Simulation summary

[PET-OMat-S+D3(BJ) (machine-learned potential)] ordered CdS0.5Te0.5 in P3m1: polycrystalline shear modulus in the Voigt-Reuss-Hill approximation = 11.89 GPa, Young's modulus (Voigt–Reuss–Hill average) = 32.90 GPa, C11 = 65.02 GPa, C12 = 40.86 GPa, C13 = 34.01 GPa, C33 = 75.13 GPa
[PET-MAD-S 1.6 (machine-learned potential)] MgHgIn4S8 in F-43m: formation energy per atom = -0.87 eV atom⁻¹
[optB86b-vdW] 2H-WTe2 in P63/mmc: volume = 25.5 Å3/atom
[DFT-r2SCAN] α-titanium(II) oxide(100) surface, film thickness 14.1 Å: WF = 2.60 eV [experiment: TiO (phase not stated): work function 4.7 eV (photoemission spectroscopy)]
[EAM (force field)] Fe3Ni2Pt in C2/m: polycrystalline shear modulus in the Voigt-Reuss-Hill approximation = 44.61 GPa, Young's modulus (Voigt–Reuss–Hill average) = 123.0 GPa, highest phonon frequency at q = 0 for the cell used in the calculation = 288.1 cm⁻¹, E_mix (ref. NiFe and PtFe, both R-3m) = -28.25 meV atom⁻¹, Poisson's ratio νH in the Hill approximation = 0.379, polycrystalline longitudinal sound velocity = 4.419 km s⁻¹
[rigid-ion Morse (force field)] zinc orthosilicate(010) surface in Pbam, film thickness 4.7 Å: surface energy per unit area = 1.73 J/m^2
[SevenNet-0 (machine-learned potential)] marcasite chromium diantimonide(010) surface, film thickness 3.4 Å (remark: not the ground state): surface energy per unit area = 0.59 J/m^2
[DFT-PBE] MoS3SeTi in P3m1, Mo_Se[0] (next to 3 Mo), cell size N_atoms = 36: DOS near EF (about ±0.4 eV) = 0.465 states/eV per atom
[DFT (LDA)] beta-trigermanium tetranitride, V_Ge[0], supercell of 28 atoms, under germanium-rich conditions (remark: doubtful: it includes the strain energy of another functional's geometry): energy of formation = 10.08 eV
[DFT-PBE] CGe3(11-20) surface in P3m1, film thickness 7.2 Å: theoretical energy band gap = 0.24 eV
[DFT-PBE] PdPtSi(10-10) surface in P-62m, film thickness 16.8 Å: surface energy per unit area = 1.53 J/m^2
[DFT-PBE] manganese(III) orthophosphate in Cmcm: volume = 11.2 Å3/atom
[DFT-PBE] Ba2NbO6Zr in Fm-3m, V_Ba[0], cell size N_atoms = 30: average outward relaxation of the first-neighbor shell around the defect = 0.052 Å, largest displacement magnitude among host-lattice atoms = 0.105 Å
[DFT (LDA)] BGe2V(11-20) surface in P3m1, film thickness 3.6 Å: WF = 5.07 eV
[rev-vdW-DF2] ordered GeS0.125Se0.625Te0.25 in Pm: unit-cell edge length a = 8.815 Å, b-axis length = 3.952 Å, unit cell dimension c = 12.00 Å, D_calc = 5.386 g cm⁻³, average nearest-neighbor distance ⟨dNN⟩ = 2.587 Å, conventional-cell β = 111.3 degrees
[DFT-r2SCAN] ordered Sc0.5Al0.5N(11-20) surface in P3m1, film thickness 8.3 Å: ionization potential = 4.37 eV
[DFT-PBE] ordered Na0.75Li0.25Br0.75Cl0.25 in R3m: CBM effective mass = 0.43 m_0
[DFT-PBEsol] GePtSe(100) surface in Pca21, film thickness 9.0 Å: average nearest-neighbor distance ⟨dNN⟩ = 2.410 Å, extent of the slab's atomic coordinates along the surface normal = 7.566 Å, shortest interatomic contact = 2.313 Å
[MACE-MPA-0 (machine-learned potential)] C2SiZr in R3m, Nb_Zr, 1 of 7 replaced: substitution energy E_sub = -0.68 eV
[DFT-PBE] scheelite-type hafnium(IV) silicate(001) surface, film thickness 7.9 Å: average nearest-neighbor distance ⟨dNN⟩ = 1.741 Å, extent of the slab's atomic coordinates along the surface normal = 6.967 Å, shortest interatomic contact = 1.668 Å
[DFT (LDA)] C2SiV(11-20) surface in P3m1, film thickness 7.8 Å: electron affinity χ = 4.65 eV
[DFT-PBE] Ag3Zn7 in P3m1, Sn_Zn (site 6 of 7), Sn doping level: 4.76% (remark: doubtful): DOS near EF (about ±0.4 eV) = 0.266 states/eV per atom
[DFT-PBE] CdPbTe2 in R-3m: DOS near EF (about ±0.4 eV) = 0.143 states/eV per atom
[vdW-DF-C09] LaRu4P12 in Im-3, Co substituting for Ru, 1 in 8: DOS near EF (about ±0.4 eV) = 0.180 states/eV per atom
[DFT-PBE] niobium monophosphide(100) surface in I41md, film thickness 10.0 Å: surface energy per unit area = 2.64 J/m^2
[DFT-PBE] As2Ir2La(110) surface in P4/nmm, film thickness 6.5 Å: theoretical energy band gap = 0.00 eV
[revPBE] Bi4LaLi6Y in P2/m, Sb_Bi (next to 2 La, 7 Li and 1 Y), 1 of 8 replaced (remark: doubtful: it includes the strain energy of another functional's geometry): substitution energy E_sub = -0.45 eV
[PET-OMAD-S (machine-learned potential)] Al2InN7Sc4 in R3m: bulk modulus B = 212 GPa
[MACE-MPA-0 (machine-learned potential)] EuP2Zn2(11-20) surface in P-3m1, film thickness 4.0 Å: surface energy per unit area = 0.76 J/m^2
[DFT-PBEsol] PdSi2Ti(010) surface in Pmc21, film thickness 9.5 Å: average nearest-neighbor distance ⟨dNN⟩ = 2.414 Å, extent of the slab's atomic coordinates along the surface normal = 8.807 Å, shortest interatomic contact = 2.344 Å
[DFT-PBE] ordered Sc0.8In0.2N in R-3m, V_N[0] (site 2 of 3), cell size N_atoms = 30: theoretical widest gap in the density of states around EF = 0.205 eV, theoretical E_gap (HOMO-LUMO) = 0.000 eV
[DFT-PBEsol] AuZn(10-10) surface in P63/mmc, film thickness 10.2 Å: average nearest-neighbor distance ⟨dNN⟩ = 2.581 Å, extent of the slab's atomic coordinates along the surface normal = 8.456 Å, shortest interatomic contact = 2.537 Å